First-principles data

DFT-r2SCAN gives YAgTi$_2$O$_6$ in I$\bar{4}$2m (lattice parameters set to ScAgTi$_2$O$_6$ values) a mean nearest-neighbour (NN) spacing of 2.025 Å and an average distance from the Y site to its 4 nearest neighbors of 2.281 Å. DFT-PBEsol predicts that ScGaO$_3$ in R32 (lattice parameters set to InGaO$_3$ values) (remark: doubtful) has a directionally averaged hole effective mass (harmonic mean) of 1.232 m_0. revPBE predicts that zinc-blende CdTe in F-43m (-1% uniaxial strain along [111]) has a computed smallest valence-to-conduction band gap at the same k-point of 0.834 eV. Measurements on unstrained CdTe (F-43m) find a band gap of 1.44 eV (298 K). DFT-PBEsol predicts that Sc3InAlN5 in Cm (+3.6% biaxial strain in the (100) plane) has a computed smallest valence-to-conduction band gap at the same k-point of 1.216 eV. DFT-PBE gives LuNbO$_4$ in Cmmm a formation energy of -3.0 eV per atom. DFT-PBEsol gives NaCuClI in P4/mmm an electronic DOS in a window of about ±0.2 eV centered on the Fermi energy of 0.123 states/eV per atom. DFT-PBEsol gives RuBi$_2$FeO$_6$ in C2/m a mean atomic volume of 12 Å³ per atom. DFT-r2SCAN gives Li2ZrF6 in P-31m (remark: doubtful) a directionally averaged hole effective mass (harmonic mean) of 2.358 m_0.